The Ti vacancy in rutile titanium dioxide (charge -3, spin 1/2, about C1 symmetry, nucleus: Ti with 6 O at 1.75 to 2.14 Å, 1.98 Å from the atom with the most spin) was studied in DD-PBE0 on HSE06 geometries (remark: this charge is never the stable one), where its isotropic HFCC of titanium-47 equals 3.73 MHz, its axial component of the ⁴⁷Ti hyperfine tensor, (A∥ − a_iso)/2 equals 0.20 MHz and its net unpaired spin inside the atomic Voronoi polyhedron equals -0.025 electrons.